Calculations on Mg2CoF6 [R3] with r2SCAN+U yield a r.m.s. amplitude of thermal vibration of Mg along the c-axis at T = 298 K of 0.085 angstrom, a r.m.s. amplitude of thermal vibration of Mg transverse to the c-axis at T = 298 K of 0.087 angstrom, a r.m.s. amplitude of thermal vibration of Co along the c-axis at T = 298 K of 0.094 angstrom, a r.m.s. amplitude of thermal vibration of Co transverse to the c-axis at T = 298 K of 0.078 angstrom, a r.m.s. amplitude of thermal vibration of F along the c-axis at T = 298 K of 0.101 angstrom and a r.m.s. amplitude of thermal vibration of F transverse to the c-axis at T = 298 K of 0.099 angstrom. Calculations on n-type conduction in Li$_{3}$BP$_{2}$O$_{8}$ [P$\bar{1}$] with r2SCAN+SOC yield a Seebeck coefficient S at T = 600 K and doping concentration 1e+18 cm⁻³ of -521 uV/K, a Seebeck coefficient S at T = 600 K and doping concentration 1e+19 cm⁻³ of -325 uV/K and a Seebeck coefficient S at T = 600 K and doping concentration 1e+20 cm⁻³ of -145 uV/K. Calculations on Cd2ZnS3 [Imm2] (at 300 K) with r2SCAN yield an upper cut-off frequency enclosing 50% of the integrated spectral thermal conductivity κ(ω) of 38 1/cm and an upper cut-off frequency enclosing 90% of the integrated spectral thermal conductivity κ(ω) of 79 1/cm. Calculations on TiCoBi [F$\bar{4}$3m] with r2SCAN yield a phonon cutoff frequency of 299 1/cm, a maximum ω$_{LO}$(Γ) of 299 1/cm, an average phonon frequency of 183 1/cm, a Debye temperature from the mean phonon frequency of 351 K, a largest gap in the phonon spectrum of 55 1/cm and a zero-point energy of 34.1 meV per atom. Calculations on ZrTe$_{4}$ [P4/mcc] with r2SCAN yield a λ$_{ep}$ of 0.20, a proportion of the total e-ph coupling strength λ carried by the three lowest-lying branches of 23 %, a SC transition temperature (Tc) of 0.00 K, an anisotropic superconducting transition temperature of 0.00 K, a renormalized Sommerfeld coefficient γ$_{0}$(1 + λ$_{ep}$) of 3.0 mJ/(K² mol of formula units) and a spin-summed Fermi-level DOS of 0.21 per eV per atom. With PBEsol+SOC, we obtain for TiGeSb [P4/nmm] a plasma energy ħω_p along a of 4.5 eV and a c-axis plasma frequency of 2.3 eV. Calculations on zinc tin diarsenide [P$\bar{4}$m2] (absolute temperature 600 K) with r2SCAN+rVV10 yield an upper cut-off frequency enclosing 50% of the integrated spectral thermal conductivity κ(ω) of 43 1/cm and an upper cut-off frequency enclosing 90% of the integrated spectral thermal conductivity κ(ω) of 97 1/cm. Calculations on ordered Ga$_{0.5}$Al$_{1.5}$O$_{3}$ [R$\bar{3}$] (absolute temperature 300 K) with r2SCAN yield a median mean free path (MFP) of heat-conducting phonons of 95 nm, a v$_{median}$ of heat-carrying phonons of 5.4 km/s and a median relaxation time of heat-carrying phonons of 14 ps. Calculations on Fe$_{2}$V(PO$_{4}$)$_{3}$ [C2/c] with r2SCAN+U yield a mean on-site interatomic force constant (IFC) for Fe of 288 N/m, a mean on-site interatomic force constant (IFC) for V of 247 N/m, a mean on-site interatomic force constant (IFC) for P of 973 N/m and a mean on-site interatomic force constant (IFC) for O of 350 N/m. With r2SCAN, we obtain for Gd$_{2}$MoO$_{6}$ [C2/c] (absolute temperature 300 K) a lattice contribution to the thermal conductivity parallel to a of 2.4 W/m·K, a b-direction phonon thermal conductivity k$_{ph}$ of 2.3 W/m·K and a c-axis lattice thermal conductivity of 3.1 W/m·K. With HSE06+SOC, we obtain for Sr$_{3}$SnSe$_{4}$ [P4/mmm] an undoped conductivity σ divided by scattering time τ at 600 K of 0.00094 ×10¹⁸ per Ω m s and an undoped conductivity σ divided by scattering time τ at 900 K of 0.032 ×10¹⁸ per Ω m s. With r2SCAN+U, we obtain for CuNiF$_{4}$ [P2$_{1}$/c] (absolute temperature 600 K) a κ$_{lat}$ of 3.2 W/m·K, a lattice contribution to thermal conductivity in the isotopically pure limit of 3.2 W/m·K, a κ$_{ph}$ with boundary scattering for 100 nm grains of 2.9 W/m·K, a lattice thermal diffusivity of 0.90 mm²/s, a constant-volume volumetric heat capacity ρc_v of 3.54 MJ/(m³ K) and a heat-capacity-weighted anharmonic phonon linewidth as a percentage of frequency of 5.7. With r2SCAN+U, we obtain for orthorhombic dysprosium ferrite a square root of the per-axis mean-square displacement (MSD) of Dy at 0 K of 0.031 angstrom, a square root of the per-axis mean-square displacement (MSD) of Fe at 0 K of 0.037 angstrom and a square root of the per-axis mean-square displacement (MSD) of O at 0 K of 0.054 angstrom. With r2SCAN, we obtain for CaZrGe$_{2}$O$_{7}$ [C2] a powder SHG coefficient of 1.09 pm/V, a largest nonlinear optical coefficient d with fundamental and second harmonic polarised in the same direction of 1.53 pm/V and a Miller's rule coefficient Δ of 0.077 pm/V. Calculations on Ba$_{2}$MgBi$_{2}$ [Cmc2$_{1}$] with r2SCAN+SOC (remark: The undoped crystal's own electrons and holes change the coefficient by 10 μV/K or more up to 10¹⁸ per cm³ at 600 K and up to 10¹⁹ at 900 K, and the second set's often at heavier doping and lower temperature too. Those values, of which some even have their sign reversed, hang on the gap, and on giving electrons and holes the same relaxation time. r2SCAN usually makes a gap too narrow. HSE06 gives these bands a gap of 0.47 eV) yield an intrinsic carrier concentration at room temperature of 6e+14 per cm³, an intrinsic carrier concentration at 600 K of 2.5e+17 per cm³ and an intrinsic carrier concentration at 900 K of 2.7e+18 per cm³. Calculations on Nb$_{3}$Au [Pm$\bar{3}$n] with r2SCAN yield an enthalpy of formation of -0.1 eV atom⁻¹. With r2SCAN, we obtain for α-magnesium orthogermanate an electron Fröhlich parameter α$_{e}$ of 1.67, an electron polaron binding energy of 136 meV, a conduction-band polaron mass of 0.55 m₀, a hole Fröhlich coupling constant of 4.13, a hole polaron stabilization energy of 349 meV and a polaron-renormalised hole mass of 8.5 m₀. With r2SCAN+SOC, we obtain for n-type conduction in ordered HgSn$_{0.5}$Si$_{0.5}$As$_{2}$ [I$\bar{4}$] (remark: The undoped crystal's own electrons and holes change the coefficient by 10 μV/K or more up to 10¹⁸ per cm³ at 300 K, up to 10¹⁸ at 600 K and up to 10¹⁹ at 900 K, and the second set's often at heavier doping and lower temperature too. Those values hang on the gap, and on giving electrons and holes the same relaxation time. r2SCAN usually makes a gap too narrow) a Seebeck coefficient S at T = 600 K and doping concentration 1e+18 cm⁻³ of -53 uV/K and a Seebeck coefficient S at T = 600 K and doping concentration 1e+19 cm⁻³ of -72 uV/K. Calculations on YNiSi [Pnma] (absolute temperature 600 K) with r2SCAN (remark: metallic, and in good metals electrons carry most of the heat; by r2SCAN, their part is 17 W/(m K) at 300 K; the lattice part leaves out scattering by electrons, so may be too high) yield a κ$_{lat}$ of 2.1 W/m·K, a lattice contribution to thermal conductivity in the isotopically pure limit of 2.1 W/m·K, a κ$_{ph}$ with boundary scattering for 100 nm grains of 1.7 W/m·K, a lattice thermal diffusivity of 0.88 mm²/s, a constant-volume volumetric heat capacity ρc_v of 2.39 MJ/(m³ K) and a heat-capacity-weighted anharmonic phonon linewidth as a percentage of frequency of 4.8. Calculations on Y3NiAlS7 [P63] with r2SCAN yield a mean on-site interatomic force constant (IFC) for Y of 118 N/m, a mean on-site interatomic force constant (IFC) for Ni of 89 N/m, a mean on-site interatomic force constant (IFC) for Al of 224 N/m and a mean on-site interatomic force constant (IFC) for S of 126 N/m. With r2SCAN+SOC, we obtain for HgGeS [P3m1] (remark: The undoped crystal's own electrons and holes change the coefficient by 10 μV/K or more up to 10¹⁸ per cm³ at 600 K and up to 10¹⁹ at 900 K, and the second set's often at heavier doping and lower temperature too. Those values hang on the gap, and on giving electrons and holes the same relaxation time. r2SCAN usually makes a gap too narrow. HSE06 gives these bands a gap of 0.94 eV) an intrinsic carrier concentration at 600 K of 6.4e+16 per cm³ and an intrinsic carrier concentration at 900 K of 1.3e+18 per cm³. Calculations on LaV$_{3}$O$_{9}$ [P2$_{1}$/m] with r2SCAN yield an O a-axis RMS displacement at 298 K of 0.115 angstrom, a root mean square displacement (RMSD) of O along the crystallographic b axis at 298 K of 0.110 angstrom and a r.m.s. amplitude of thermal vibration of O along the c-axis at T = 298 K of 0.108 angstrom. With HSE06+SOC, we obtain for Ag$_{2}$GeTe$_{2}$S [Cmc2$_{1}$] an intrinsic carrier concentration at 600 K of 7.1e+16 per cm³ and an intrinsic carrier concentration at 900 K of 1.4e+18 per cm³. With r2SCAN, we obtain for dilead chromate oxide [C2/m] a specific heat at constant volume at 298 K of 0.289 J/g·K.